Task: estimate the transition-state theory on rev-vdW-DF2//r2SCAN+rVV10 result for the reaction O-H* + Ru(acac)2(CO)2 → O-Ru(acac)(CO)2* + Hacac (Ru(acac)2(CO)2 = bis(acetylacetonato)dicarbonylruthenium) at a full inhibitor layer of bis(dimethylamino)dimethylsilane (bound by SiMe2(NMe2)2 + H* → SiC4H12N* + C2H7N; 2.1 per nm²) on a-SiO2 slab with 4.1 surface OH per nm² (1.45 nm² slab cell, gas phase at 10 Pa) (remark: not checked against measurements; from a constrained structure, not a true saddle; one patch of a glass that a learned potential made; the slab has a lower form; the top may be a constrained point on the way into the layer; with estimated vibrations).
Answer: base-10 logarithm of the per-site net rate in s⁻¹ at 150 °C, assuming no competing reactions -22.3, base-10 logarithm of the per-site net rate in s⁻¹ at 250 °C, assuming no competing reactions -18.8 and base-10 logarithm of the per-site net rate in s⁻¹ at 350 °C, assuming no competing reactions -16.5

Q: What does transition-state theory on HSE06-D3(BJ)//r2SCAN+rVV10 give for the reaction O-H* + Ru(tmm)(CO)3 → O-Ru(CO)3(tmm·H)* (Ru(tmm)(CO)3 = tricarbonyl(trimethylenemethane)ruthenium) on aminated m-HfO2(001) with 3.8 bridging NH2/nm² and 3.8 bridging OH/nm² (1.06 nm² slab cell, gas phase at 10 Pa) (remark: r2SCAN+rVV10 missed its lab check on sticking probabilities; a lower path may exist; a lower, reacted state exists; crowded by its periodic images; the slab has a lower form; with estimated vibrations)?
A: The base-10 logarithm of the per-site net rate in s⁻¹ at 150 °C, assuming no competing reactions is -22.1, the base-10 logarithm of the per-site net rate in s⁻¹ at 250 °C, assuming no competing reactions is -17.9, the base-10 logarithm of the per-site net rate in s⁻¹ at 350 °C, assuming no competing reactions is -14.9 and the base-10 logarithm of the per-site net rate in s⁻¹ at 450 °C, assuming no competing reactions is -12.8.

Task: estimate the transition-state theory on rev-vdW-DF2//r2SCAN+rVV10 result for the reaction [C4H9S]* + HfCl4 → Cl* + [C4H9S]HfCl3* at a full inhibitor layer of butanethiol (bound by BuSH → C4H9S* + ½ H2; 6.1 per nm²), less one molecule per cell, on bare (110) face of tungsten (1.48 nm² slab cell, gas phase at 10 Pa) (remark: not checked against measurements; from a constrained structure, not a true saddle; the product can fall back, so it assumes a further step that takes 1 s; the reference layer relaxed to a lower form; the top may be a constrained point on the way into the layer; with estimated vibrations).
Answer: base-10 logarithm of the per-site net rate in s⁻¹ at 150 °C, assuming no competing reactions -6.5, base-10 logarithm of the per-site net rate in s⁻¹ at 250 °C, assuming no competing reactions -6.2 and base-10 logarithm of the per-site net rate in s⁻¹ at 350 °C, assuming no competing reactions -7.3

Q: What does transition-state theory on optB88-vdW//r2SCAN+rVV10 give for the reaction [C6H6N]* + CoCp(CO)2 → C5H5* + [C6H6N]Co(CO)2 (CoCp(CO)2 = dicarbonyl(cyclopentadienyl)cobalt) at a full inhibitor layer of aniline (bound by aniline → C6H6N* + ½ H2; 5.4 per nm²), less one molecule per cell, on bare Cu(111) (1.48 nm² cell, gas at 10 Pa) (remark: not checked against measurements; a higher saddle may lie on the way; a lower path may exist; an inhibitor lifts off the surface, over an unknown barrier; from a constrained structure, not a true saddle; with estimated vibrations)?
A: The base-10 logarithm of the per-site net rate in s⁻¹ at 150 °C, assuming no competing reactions is -26.6, the base-10 logarithm of the per-site net rate in s⁻¹ at 250 °C, assuming no competing reactions is -21.7 and the base-10 logarithm of the per-site net rate in s⁻¹ at 350 °C, assuming no competing reactions is -18.3.

Q: What does transition-state theory on r2SCAN+rVV10 give for the reaction [C4H10N]* + Mo(CO)6 → [C4H10N]Mo(CO)5* + CO at a full inhibitor layer of butylamine (bound by BuNH2 → C4H10N* + ½ H2; 5.6 per nm²), less one molecule per cell, on bare TiN(100) slab (1.78 nm² slab cell, gas phase at 10 Pa) (remark: not checked against measurements; from a constrained structure, not a true saddle; with estimated vibrations)?
A: The base-10 logarithm of the per-site net rate in s⁻¹ at 150 °C, assuming no competing reactions is -17.0, the base-10 logarithm of the per-site net rate in s⁻¹ at 250 °C, assuming no competing reactions is -14.1 and the base-10 logarithm of the per-site net rate in s⁻¹ at 350 °C, assuming no competing reactions is -12.1.

Task: estimate the transition-state theory on rev-vdW-DF2//r2SCAN+rVV10 result for the reaction Ru(tmm)(CO)3 → Ru(tmm)(CO)3* (between the inhibitors; Ru(tmm)(CO)3 = tricarbonyl(trimethylenemethane)ruthenium) at a full inhibitor layer of (dimethylamino)dimethyl(octyl)silane (bound by SiMe2(nOct)(NMe2) → SiC12H28N* + ½ H2; 1.9 per nm²), less one molecule per cell, on bare (0001) face of ruthenium (1.57 nm² slab cell, gas phase at 10 Pa) (remark: not checked against measurements; from a constrained structure, not a true saddle; the reference layer relaxed to a lower form; the top may be a constrained point on the way into the layer; with estimated vibrations).
Answer: base-10 logarithm of the per-site net rate in s⁻¹ at 150 °C, assuming no competing reactions 1.0, base-10 logarithm of the per-site net rate in s⁻¹ at 250 °C, assuming no competing reactions 0.7 and base-10 logarithm of the per-site net rate in s⁻¹ at 350 °C, assuming no competing reactions 0.4

Q: What does transition-state theory on optB88-vdW//r2SCAN+rVV10 give for the reaction MoO2Cl2 → MoOCl2* + O* at a full inhibitor layer of octylphosphonic acid (bound by OctPO3H2 → PC8H18O3* + ½ H2; 5.9 per nm²) on bare Mo(110) (1.54 nm² cell, gas at 10 Pa) (remark: not checked against measurements; a structure isn't fully relaxed; from a constrained structure, not a true saddle; the final products' energy is unknown; the inhibitors move aside, over an unknown barrier; with estimated vibrations)?
A: The base-10 logarithm of the per-site net rate in s⁻¹ at 250 °C, assuming no competing reactions is -39.8, the base-10 logarithm of the per-site net rate in s⁻¹ at 400 °C, assuming no competing reactions is -31.2 and the base-10 logarithm of the per-site net rate in s⁻¹ at 550 °C, assuming no competing reactions is -25.7.